In-Ga-Zn oxide (amorphous, 3:1:2 metal atomic ratio), O atom (neighbours Zn at 1.97 Å (which has 4 O), In at 2.10 Å (6 O), In at 2.16 Å (5 O), In at 2.31 Å (5 O)), defect-free, quenched sample 1 | r2SCAN ΔSCF (remark: not checked against measurements; a learned potential made the glass) | O 1s core-level shift (CLS) from the mean O binding energy in the pristine film -0.20 eV
non-crystalline SiO₂ with 4.1 surface OH groups per square nanometer, reaction O-[C4H12NSi]* + HfCp2Cl2 → O-Hf(C5H5)2Cl* + [C4H12NSi]Cl (HfCp2Cl2 = dichlorobis(cyclopentadienyl)hafnium) at a full inhibitor layer of bis(dimethylamino)dimethylsilane (bound by SiMe2(NMe2)2 + H* → SiC4H12N* + C2H7N; 2.1 per nm²), less one molecule per cell,, 1.45 nm² cell, gas at 10 Pa | transition-state theory on optB88-vdW//r2SCAN+rVV10 (remark: not checked against measurements; a spectator ligand has slipped on or left its metal; one patch of a glass that a learned potential made; the reference layer relaxed to a lower form; the slab has a lower form; with estimated vibrations) | log k (base 10, k in s⁻¹) for the surface reaction from the adsorbed state at 250 °C -15.5